First-principles data

With r2SCAN+rVV10, we obtain for the etch step (*O)2Si(OH)2 + H3PO4(g) → (*O)Si(OH)2(OPO(OH)2) + *OH (H3PO4 breaking the Si-O back bond) on geminal-silanol-terminated α-quartz SiO2(0001) (9.7 OH nm⁻²) (supercell cross-section 1.44 nm²) a zero-point correction to the activation barrier (from the adsorbed state) of 0.01 eV, a zero-point correction to the transition-state energy (relative to the separated reactants) of 0.06 eV, a zero-point correction to the adsorption energy before reaction of 0.05 eV and a zero-point correction to the reaction energy (from the separated reactants to the product) of 0.08 eV.